First-principles data

At the hybrid DFT (HSE06) level, AuInS2 in I-42d shows a calculated VBM–CBM gap of 0.3 eV.
At the DFT (PBE) level, ScPdPtGa in F-43m, no. 216 shows a calculated VBM–CBM gap of 0.0 eV.
According to DFT (r2SCAN), UBeAl in C2/m (no spin) has a calculated VBM–CBM gap of 0.0 eV.
According to DFT (r2SCAN), Nb₃Hg in Pm-3n, no. 223 has a calculated VBM–CBM gap of 0.0 eV.
At the DFT (r2SCAN) level, Ag₃Fe(CN)₆ in P-31m, no. 162 shows a calculated VBM–CBM gap of 0.8 eV.
According to hybrid DFT (HSE06), Rb3Y2Ta3O12 in Cm has a calculated VBM–CBM gap of 4.7 eV.
According to DFT (r2SCAN), MgRhF₆ in R-3, no. 148 has a calculated VBM–CBM gap of 0.3 eV.
According to DFT (r2SCAN), Zr4As3 in I-43d has a calculated VBM–CBM gap of 0.0 eV.
At the r2SCAN+rVV10 level, RbAgTe2 in I4/mmm shows a calculated VBM–CBM gap of 0.0 eV.
According to HSEsol, Cu2MgS2 in Ibam has a calculated VBM–CBM gap of 1.4 eV.
At the DFT (r2SCAN) level, YMn₂B₂ in I4/mmm, no. 139 (nonmagnetic calculation) shows a calculated VBM–CBM gap of 0.0 eV.
According to hybrid DFT (HSE06), NaLi₃Cl₄ in I-42m, no. 121 has a calculated VBM–CBM gap of 6.9 eV.
According to hybrid DFT (HSE06), BaAc₂Bi₂S in P-3m1, no. 164 has a calculated VBM–CBM gap of 0.0 eV.
According to DFT (PBE), Li₆Al in R-3m, no. 166 has a calculated VBM–CBM gap of 0.0 eV.
According to GW (G0W0@r2SCAN), HB₃O₅ in Pca2₁, no. 29 has a calculated VBM–CBM gap of 11.5 eV.
At the hybrid DFT (HSE06) level, NiFe₂TiO₆ in R3, no. 146 shows a calculated VBM–CBM gap of 3.1 eV.
According to DFT (r2SCAN), URh₂Ge₂ in P4/nmm, no. 129 (nonmagnetic calculation) has a calculated VBM–CBM gap of 0.0 eV. In the lab, URh2Ge2 (phase not stated) shows a band gap of 0 eV (a metal, no gap).
According to DD-r2SCANH with spin-orbit coupling, cubic BaF₂ has a calculated VBM–CBM gap of 11.8 eV. In the lab, it shows a band gap of 10.5 eV.
At the DFT (r2SCAN) level, La₂Pt in I4/mcm, no. 140 (nonmagnetic calculation) shows a calculated VBM–CBM gap of 0.0 eV.
According to DFT (r2SCAN), ZnPt(CN)₄ in P4₂/mcm, no. 132 has a calculated VBM–CBM gap of 4.5 eV.
At the hybrid DFT (HSE06) level, LuInO₃ in R-3, no. 148 shows a calculated VBM–CBM gap of 4.5 eV.
At the hybrid DFT (HSE06) level, NiSeS in Pc, no. 7 shows a calculated VBM–CBM gap of 1.0 eV.
At the HSE06 with spin-orbit coupling level, Ge₂As₂Te₅ in P-3m1, no. 164 shows a calculated VBM–CBM gap of 0.4 eV.
At the hybrid DFT (HSE06) level, MgAlB5C3 in Pm shows a calculated VBM–CBM gap of 0.3 eV.